* Ba2SiS4 [Pnma]: r2SCAN+rVV10 dn_avg/dP 21.73 10⁻³ per GPa, highest photoelastic stress coefficient 24.36 per TPa, maximum acousto-optical figure of merit n⁶p²/(ρv³) for longitudinal sound waves 41.16 10⁻¹⁵ s³/kg, maximum Brillouin figure of merit n⁷p²/(ρv) 663 10⁻⁹ m² s/kg